Simulation summary

At the HSE06 level, HgAs2O6 [P-31m] (carriers: electrons, level: amset-hse06, length: 40, thickness: 5, oxide: 1.5, gates: 1, supply: 1, off: -10) shows a subthreshold swing of the n-type transistor of 66 mV per decade, a drain-induced barrier lowering of the n-type transistor of 33 mV/V, a mobility of electrons along the channel of 107 cm²/(V s) and a rate at which polar phonons scatter the channel's electrons of 65.0 per ps.